| Crystal | System | Theory | Remark | Stable charge across the gap of bixbyite In2O3 [e] |
|---|---|---|---|---|
| substitutional Sn on the In site near the amorphous Al₂O₃/bixbyite In₂O₃(001) interface | located in bixbyite-type In₂O₃ at a distance of 0.9 Å from interface 1 | r²SCAN | one site in one model; shallow levels aren't counted | 1 |